Computed values

orthorhombic ZrHf3O6 [Cmm2], (110)-oriented surface; DFT-LDA; surface energy 2.1 J/m2
monoclinic Zn2Hg2Se3S [Pc], (011)-oriented surface; r2SCAN+rVV10; surface energy 0.4 J/m2
trigonal Ca2BaN2 [P-3m1], (01-13)-oriented surface; DFT (r2SCAN); surface energy 0.7 J/m2
Mn7Al17O32 [P-43m], (210) surface; DFT (r2SCAN); surface energy 1.5 J/m2
trigonal Pb2RaTeSe2 [P-3m1], (0001)-oriented surface; r2SCAN+rVV10; surface energy 0.5 J/m2
hexagonal MoTaN2 [P63/mmc], (10-12)-oriented surface; DFT (r2SCAN); surface energy 2.6 J/m2
hexagonal calcium hexaluminate (CaAl12O19) [P63/mmc], (10-13)-oriented surface; DFT (r2SCAN) (remark: may be polar); surface energy 2.4 J/m2
Ta2S3 [P63/mmc], (0001) surface; DFT (r2SCAN); surface energy 0.0 J/m2